With DFT-r2SCAN, we obtain for trigonal Cd1 Ir2 Sn2 (space group P-3m1) (+2% biaxial strain in the (0001) plane) (remark: without LO-TO splitting) a maximum zone-center phonon frequency (no LO-TO splitting) of 200 cm-1.